DFT results

Compound & Symmetry & Case & Theory & Result \\
\hline
YSc2InN4 & Pmm2 & - & r2SCAN meta-GGA & hole mass (harmonic mean over directions) 0.409 m_e \\
CdGa4P4Se & R3m & on the lattice of CdAl4P4Se & HSE06 hybrid DFT & computed band gap 2.11 eV \\